Calculated properties

orthorhombic MgGa2SnN4 [Pmn2_1, #31] (temperature: 300) was studied in r²SCAN, where its lattice thermal conductivity along the most conductive direction at 300 K (BTE, r2SCAN) equals 62.62 W/(m K), its average LTC at 300 K excluding isotope scattering, from r2SCAN Boltzmann transport calculations equals 64.25 W/(m K), its τ_4ph⁻¹/τ_tot⁻¹ for heat-carrying modes (r2SCAN-BTE, T = 300 K) equals 2.5 %, its phonon mean free path at 50% cumulative lattice thermal conductivity at 300 K (BTE, r2SCAN) equals 418.7 nm, its lattice contribution to the thermal conductivity along a at 300 K (Boltzmann transport, r2SCAN functional) equals 57.47 W/(m K) and its component of the lattice thermal conductivity tensor along b at 300 K (DFT-r2SCAN, BTE) equals 56.80 W/(m K).

Within r²SCAN, HfFeSi [Pnma] is found to have a volume of 14.9 Å³ per atom.